Simulation summary

Task: estimate the DFT-r2SCAN result for a Zn atom (bonded to 5 O; 2.48 Å from the defect) at interstitial H (charge -1; as a hydroxyl; nearest metals Ga at 2.4 Å, Zn at 2.5 Å, In at 3.1 Å, Ga at 3.4 Å and Zn at 3.6 Å) in amorphous InGaZnO$_{4}$ with a low mass density of 5.53 g cm⁻³ (remark: such values missed their lab check; a learned potential made the glass; metals trap two of the electrons, and in HSE06 such forms are almost never as stable as charge +1; includes a lasting rearrangement of the glass).
Answer: quadrupole coupling C_Q of ⁶⁷Zn -17.2 MHz and field-gradient asymmetry η 0.15

Task: estimate the RPBE on PBEsol geometries result for substitutional Mo on the W site at the 1/2⟨111⟩ screw dislocation in wolfram (W) (space group Im$\bar{3}$m) (1/2⟨111⟩ dislocation, line along ⟨111⟩, one defect every 8.2 Å along the dislocation) (remark: the same calculation in r2SCAN missed its lab check).
Answer: binding energy to the dislocation (positive if they attract) 0.05 eV